Ga4AlSb5 in I-4 by DFT (PBEsol) => elastic stiffness c13 37.89 GPa, elastic stiffness c33 81.46 GPa, elastic stiffness c44 39.12 GPa, ν_VRH 0.253, HV (empirical estimate) 4.669 GPa, longitudinal wave speed cL in a polycrystal 4.202 km s⁻¹
Pt2AuCu in P4mm by DFT (PBEsol) => elastic stiffness c13 193.1 GPa, elastic stiffness c33 257.4 GPa, elastic stiffness c44 79.10 GPa, ħω_p (directional average) 6.058 eV, free-carrier plasma energy in the ab plane 6.535 eV, Drude plasma energy ħω_p along the c axis 4.968 eV
MoRh2Zn in P4/mmm by HSE06 hybrid DFT => elastic stiffness c13 177.7 GPa, elastic stiffness c33 309.6 GPa, elastic stiffness c44 145.1 GPa, ν_VRH 0.284, longitudinal wave speed cL in a polycrystal 5.968 km s⁻¹, aggregate shear-wave velocity VS 3.277 km s⁻¹
InGeS3 in P-31m by rVV10 => elastic stiffness c13 27.49 GPa, elastic stiffness c33 60.76 GPa, elastic stiffness c44 21.68 GPa, ν_VRH 0.276, longitudinal wave speed cL in a polycrystal 4.510 km s⁻¹, aggregate shear-wave velocity VS 2.508 km s⁻¹
Li2TeI6 in P-31m by rVV10 => elastic stiffness c13 8.07 GPa, elastic stiffness c33 24.44 GPa, elastic stiffness c44 4.75 GPa, ν_VRH 0.288
SrPdO3 in P6322 by DFT (PBEsol) => elastic stiffness c13 65.33 GPa, elastic stiffness c33 266.1 GPa, elastic stiffness c44 46.62 GPa, ν_VRH 0.312, longitudinal wave speed cL in a polycrystal 5.342 km s⁻¹, aggregate shear-wave velocity VS 2.790 km s⁻¹
B2Al3P2As3 in R3m by DFT (PBEsol) => elastic stiffness c13 48.81 GPa, elastic stiffness c33 223.9 GPa, elastic stiffness c44 43.28 GPa, ν_VRH 0.258, HV (empirical estimate) 7.988 GPa, longitudinal wave speed cL in a polycrystal 6.747 km s⁻¹
chalcopyrite zinc silicon nitride by DFT (PBEsol) => elastic stiffness c13 167.8 GPa, elastic stiffness c33 303.4 GPa, elastic stiffness c44 171.5 GPa, ν_VRH 0.261, longitudinal wave speed cL in a polycrystal 8.673 km s⁻¹, aggregate shear-wave velocity VS 4.935 km s⁻¹
Zr2Pd2AlSb in I-42d by DFT (PBEsol) => elastic stiffness c13 97.72 GPa, elastic stiffness c33 195.1 GPa, elastic stiffness c44 66.79 GPa, ν_VRH 0.304, longitudinal wave speed cL in a polycrystal 5.309 km s⁻¹, aggregate shear-wave velocity VS 2.818 km s⁻¹
SrNiCu2 in R3m by DFT (PBEsol) => elastic stiffness c13 20.53 GPa, elastic stiffness c33 107.0 GPa, elastic stiffness c44 13.02 GPa, ħω_p (directional average) 4.898 eV, free-carrier plasma energy in the ab plane 5.413 eV, Drude plasma energy ħω_p along the c axis 3.655 eV
ZrSn3S7Se in P3m1 by rVV10 => elastic stiffness c13 14.95 GPa, elastic stiffness c33 35.05 GPa, elastic stiffness c44 9.53 GPa, ν_VRH 0.259
Sr2CaO3 in P-3m1 by r2SCAN meta-GGA => elastic stiffness c13 59.45 GPa, elastic stiffness c33 185.3 GPa, elastic stiffness c44 69.55 GPa, ν_VRH 0.234, longitudinal wave speed cL in a polycrystal 6.425 km s⁻¹, aggregate shear-wave velocity VS 3.788 km s⁻¹
Cu3Ag in P-6m2 by HISS => elastic stiffness c13 67.09 GPa, elastic stiffness c33 184.9 GPa, elastic stiffness c44 27.39 GPa, ν_VRH 0.351, longitudinal wave speed cL in a polycrystal 4.175 km s⁻¹, aggregate shear-wave velocity VS 1.999 km s⁻¹
CsRbLi2Te2 in P4mm by HSE06 hybrid DFT => elastic stiffness c13 10.80 GPa, elastic stiffness c33 22.76 GPa, elastic stiffness c44 7.38 GPa, ν_VRH 0.253, longitudinal wave speed cL in a polycrystal 2.745 km s⁻¹, aggregate shear-wave velocity VS 1.578 km s⁻¹
Zr2CO in R-3m by DFT (PBEsol) => elastic stiffness c13 143.5 GPa, elastic stiffness c33 328.5 GPa, elastic stiffness c44 136.2 GPa, ħω_p (directional average) 6.025 eV, free-carrier plasma energy in the ab plane 6.810 eV, Drude plasma energy ħω_p along the c axis 4.017 eV
Sc2ZnAl in P4/mmm by HSEsol => elastic stiffness c13 69.99 GPa, elastic stiffness c33 118.7 GPa, elastic stiffness c44 96.90 GPa, ν_VRH 0.227, longitudinal wave speed cL in a polycrystal 6.281 km s⁻¹, aggregate shear-wave velocity VS 3.732 km s⁻¹